First-principles data

Li2AgSb in F-43m
functional: hybrid DFT (HSE06)
calculated minimum direct band gap: 0.84 eV